{"compound": "BeCu₂PbSe₄", "space_group": "Ama2, no. 40", "system": "under +4.5% shear between [010] and [001]", "method": "DFT (r2SCAN)", "density of electronic states g(E) within roughly 0.4 eV on either side of the Fermi level [states/eV per atom]": 0.412, "strain energy [meV per atom]": 3.818, "shear stress component [GPa]": 1.108}
{"compound": "ZrTi₂Pd₅", "space_group": "I4/mmm, no. 139", "method": "optPBE-vdW", "density of electronic states g(E) within roughly 0.4 eV on either side of the Fermi level [states/eV per atom]": 0.749}
{"compound": "Nb₄Mo₂Co₇", "space_group": "R3m, no. 160", "method": "BEEF-vdW", "density of electronic states g(E) within roughly 0.4 eV on either side of the Fermi level [states/eV per atom]": 1.237, "spin polarisation of the electronic states near the Fermi level [%]": -5.50, "largest local spin magnetic moment μ_spin [Bohr magnetons]": 1.017}
{"compound": "V₂SnO₆", "space_group": "P3̄1m, no. 162", "system": "FM ordering", "method": "DFT (r2SCAN)", "density of electronic states g(E) within roughly 0.4 eV on either side of the Fermi level [states/eV per atom]": 0.418, "spin polarisation of the electronic states near the Fermi level [%]": 99.20, "largest local spin magnetic moment μ_spin [Bohr magnetons]": 0.876}